Calculations on the recoil ejection of O from the surface of α-cristobalite SiO2(101) with 4.9 Si-CH3 per nm² (kick along the outward normal to the O atom, which has 2 O-Si bonds to the surface and lies 2.45 Å below the highest atom, 1.63 nm² cell at 0 K) with DFT (r2SCAN) yield a mean length of its O-Si bonds to the surface (before the kick) of 1.62 Å, a pre-kick Bader charge of the kicked O of -1.62 e and a mean Bader charge on the bonded Si neighbors before the kick of 3.17 e.